bulk ZnSe (F-43m) in which Na substitutes for 6.25% of the Zn (N_Na = 1.4×10²¹ cm⁻³), periodic array of neutral dopants, at the undoped r2SCAN lattice, site symmetry -43m by DFT-r2SCAN (remark: not checked against measurements) => average distance from Na to its nearest neighbors 2.663 Å, magnitude of the Na off-centring from the lattice site 0.00 Å, mean bond distance between the atom to be replaced and its first neighbours in the perfect host crystal 2.454 Å